r2SCAN predicts that VRuRh2 (space group P4/mmm) has a formation energy from the elements of -0.31 eV/atom. r2SCAN+U gives Co2FeF6 (space group P42/mnm) a formation energy from the elements of -2.42 eV/atom. r2SCAN+U gives monoclinic V(PO4)(OH) (space group C2/c) a formation energy from the elements of -2.24 eV/atom. r2SCAN+U gives orthorhombic MnSn2TaO8 (space group Cmmm) a formation energy from the elements of -2.31 eV/atom. r2SCAN+U gives tetragonal Cs4LaNp3O12 (space group I4/mmm) a formation energy from the elements of -2.87 eV/atom. r2SCAN+rVV10 gives monoclinic C2H5NaO6P2Zn (space group P2_1/c) a formation energy from the elements of -1.41 eV/atom. r2SCAN predicts that Fe17Ni12 (space group I-43m) has a formation energy from the elements of -0.01 eV/atom. r2SCAN+rVV10 gives monoclinic (C2H10N2)Br2 (space group C2/m) a formation energy from the elements of -0.41 eV/atom. r2SCAN gives orthorhombic V4Mo3Rh (space group Pmmm) a formation energy from the elements of -0.22 eV/atom. r2SCAN+rVV10 gives monoclinic Cs2Li2CaI6 (space group C2/m) a formation energy from the elements of -1.60 eV/atom. r2SCAN+rVV10 predicts that triclinic C10H6CuN6O8 (space group P-1) has a formation energy from the elements of -0.25 eV/atom. r2SCAN+rVV10 gives orthorhombic CsLuCoSe3 (space group Cmcm) a formation energy from the elements of -1.44 eV/atom. r2SCAN gives tetragonal NbPd8 (space group I4/mmm) a formation energy from the elements of -0.30 eV/atom. r2SCAN gives monoclinic Cu5Au2 (space group C2/m) a formation energy from the elements of -0.03 eV/atom. r2SCAN predicts that monoclinic Ca2ScHfAs4 (space group P2/m) has a formation energy from the elements of -1.36 eV/atom. r2SCAN predicts that orthorhombic La2IrPdSi4 (space group Amm2) has a formation energy from the elements of -0.96 eV/atom. r2SCAN gives orthorhombic CaCu6Au6 (space group Immm) a formation energy from the elements of -0.23 eV/atom. r2SCAN+U predicts that PbNiIn2O6 (space group R3) has a formation energy from the elements of -1.50 eV/atom. r2SCAN gives monoclinic CsPu2F6 (space group C2/m) a formation energy from the elements of -3.62 eV/atom. r2SCAN gives YNi6Ga6 (space group Immm) a formation energy from the elements of -0.48 eV/atom. r2SCAN+U predicts that monoclinic Tl3NpBr6 (space group P2_1/c) has a formation energy from the elements of -1.38 eV/atom. r2SCAN gives monoclinic Hf8CoAu2 (space group C2/m) a formation energy from the elements of -0.26 eV/atom. r2SCAN predicts that monoclinic VPdAu (space group C2/c) has a formation energy from the elements of -0.26 eV/atom. r2SCAN predicts that trigonal LiTlPbF6 (space group P312) has a formation energy from the elements of -2.43 eV/atom. r2SCAN predicts that orthorhombic Sc3AuN (space group Imma) has a formation energy from the elements of -1.33 eV/atom. r2SCAN gives trigonal ordered Ge0.5Si0.5 (space group P-3m1) a formation energy from the elements of 0.03 eV/atom. r2SCAN+U gives rhombohedral Mg3Cr3O8 (space group R-3m) a formation energy from the elements of -2.62 eV/atom. r2SCAN+U gives triclinic V2Si2O7 (space group P-1) a formation energy from the elements of -2.81 eV/atom. r2SCAN gives hexagonal Sc3NiAl3Sn2 (space group P-62m) a formation energy from the elements of -0.62 eV/atom. As measured, LaIn3 (Pm-3m) has a formation enthalpy of -209 kJ/mol (AuCu3 type, 298 K, calorimetry). r2SCAN predicts that LaIn3 (space group Pm-3m) has a formation energy from the elements of -0.59 eV/atom. r2SCAN predicts that cubic TiV2Al (space group F-43m) has a formation energy from the elements of -0.25 eV/atom. r2SCAN predicts that trigonal SrInIO6 (space group P-31c) has a formation energy from the elements of -1.53 eV/atom.